Computed values

[r²SCAN+rVV10] CoY6I10 (space group P-1, #2): CBM effective mass = 11.00 m_0
[r²SCAN+rVV10] Cs2KAlAs2 (space group Ibam): CBM effective mass = 0.22 m_0
[DFT (r2SCAN)] Ti2MnAg2S6 (space group P-31m, #162): CBM effective mass = 1.30 m_0
[DFT (r2SCAN)] Mo2RhCsO8 (space group P-3m1, #164): CBM effective mass = 3.00 m_0
[r²SCAN+rVV10] K8OBr3Cl3 (space group R-3m, #166): CBM effective mass = 0.57 m_0
[DFT (r2SCAN)] MgZnSi2O6 (space group Pbca): CBM effective mass = 0.47 m_0
[DFT (r2SCAN)] KZnB3H12 (space group R3, #146): CBM effective mass = 1.10 m_0
[DFT (r2SCAN)] PtRb2F6 (space group P-3m1, #164): CBM effective mass = 5.70 m_0
[DFT (r2SCAN)] AgSbSe2F6 (space group C2/c, #15): CBM effective mass = 1.80 m_0
[r²SCAN+U+rVV10] TiBrCl2 (space group Amm2, #38): CBM effective mass = 8.00 m_0
[r²SCAN+rVV10] C3H9AlCl2OSi (space group P21/c): CBM effective mass = 0.56 m_0
[DFT (r2SCAN)] Al2Mg3N4 (space group C2/c, #15): CBM effective mass = 0.30 m_0
[r²SCAN+U+rVV10] VF4 (space group Pnnm, #58): CBM effective mass = 9.10 m_0
[r²SCAN+rVV10] CsF·2H2O (space group Pmc21, #26): CBM effective mass = 0.50 m_0
[r²SCAN+rVV10] CsLaGeS4 (space group P21/m): CBM effective mass = 1.00 m_0
[DFT (r2SCAN)] ScTm2Na3Se6 (space group C2/m, #12): CBM effective mass = 0.65 m_0